DFT results

SCAN+rVV10 run on TaVIrCo2 (space group Cmmm) (remark: doubtful: it includes the strain energy of another functional's geometry) finished: formation energy referenced to the P4/mbm phases of Ta2IrCo2 and V2IrCo2 = 29.87 meV atom⁻¹